We ran HISS on Sc substituting for Hf (ScHf) in HZO in Pc, no. 7 (net spin 2 μB at charge +1 and 1 μB at charge 0) (remark: the same atoms are lower as another defect) and found that its ΔQ (+1/0) is 2.69 amu^½ Å and its maximum displacement of any atom between the q = +1 and q = 0 geometries is 0.18 angstrom.

We ran HISS on a complex of N substituting for O and H at an interstitial site (N_O–H_i) in IGZO in P2/m, no. 10 (with its cations ordered, on the O site with 2 Ga + 2 Zn neighbours at a mean 2.03 Å, net spin 1 μB at charge +3 and 0 μB at charge +2, in a metastable form at charge +2) (remark: one charge is never the lowest (negative U); the pair isn't bound at some charges) and found that its ΔQ (+3/+2) is 3.71 amu^½ Å and its maximum displacement of any atom between the q = +3 and q = +2 geometries is 0.27 angstrom.

We ran DFT-r2SCAN on C substituting for O (CO) in alpha-aluminum oxide (net spin 1 μB at charge -1 and 0 μB at charge -2, in a metastable form at charge -1) and found that its ΔQ (-1/-2) is 1.54 amu^½ Å and its maximum displacement of any atom between the q = -1 and q = -2 geometries is 0.12 angstrom.

We ran DFT-r2SCAN on a complex of Fe substituting for Ga and a N vacancy (FeGa–VN) in gallium(III) nitride (net spin 4 μB at charge 0 and 3 μB at charge -1) and found that its ΔQ (0/-1) is 2.79 amu^½ Å and its maximum displacement of any atom between the q = 0 and q = -1 geometries is 0.29 angstrom.

We ran HISS on Pd substituting for Mg (PdMg) in magnesia (net spin 1 μB at charge +1 and 2 μB at charge 0) and found that its ΔQ (+1/0) is 1.47 amu^½ Å and its maximum displacement of any atom between the q = +1 and q = 0 geometries is 0.16 angstrom.

When a complex of Hf substituting for Ga and an O vacancy (HfGa–VO) in beta-gallium(III) oxide in C2/m, no. 12 (on the Ga site with 6 O neighbours at a mean 2.00 Å and the O site with 3 Ga neighbours at a mean 1.87 Å, net spin 1 μB at charge +2 and 0 μB at charge +1, in a metastable form at charge +2) is calculated with DD-r2SCAN (remark: one charge is never the lowest (negative U); the pair isn't bound at some charges), the ΔQ (+2/+1) is 3.96 amu^½ Å and the maximum displacement of any atom between the q = +2 and q = +1 geometries is 0.29 angstrom.

When a complex of Nb substituting for Hf and Si substituting for Hf (NbHf–SiHf) in baddeleyite-type hafnia (net spin 1 μB at charge 0 and 2 μB at charge -1, in a metastable form at charge 0) is calculated with HISS, the ΔQ (0/-1) is 1.46 amu^½ Å and the maximum displacement of any atom between the q = 0 and q = -1 geometries is 0.11 angstrom.

We ran DFT-HSE06 on C on N's site next to a vacancy of N in beta-Si3N4 in P63/m (on the N site with 3 Si neighbours at a mean 1.73 Å and the N site with 3 Si neighbours at a mean 1.74 Å, net spin 1 μB at charge -1 and 0 μB at charge -2, in a metastable form at charge -2) (remark: the pair isn't bound at some charges) and found that its ΔQ (-1/-2) is 2.36 amu^½ Å and its maximum displacement of any atom between the q = -1 and q = -2 geometries is 0.31 angstrom.